Crystal & Space group & Case & Theory & Lattice parameter a [Å] & Lattice constant b [Å] & Lattice parameter c [Å] & Average bond length at the dopant site (12 nearest neighbors) [Å] & Relative change in mean atomic volume [%] \\
\hline
NbCo3Ni3Al & Amm2 & Ga_Al, site fraction 1/4 & DFT (r2SCAN) & 4.148 & 4.994 & 8.995 & 2.554 & 0.111 \\